DFT results

InGa3N2As2 in Pm by RPBE -> calculated band gap 0.00 eV
A7 Sb, neutral interstitial H atom (H_i), supercell size: 32 atoms, reference: pure elements by PBEsol -> formation energy 0.97 eV